PBEsol gives La4RuCuAu2 [Pmm2] a polycrystalline P-wave velocity of 3.178 km/s, a transverse wave speed cT in a polycrystalline solid of 1.415 km/s and an elastic Debye temperature θD of 162.5 K.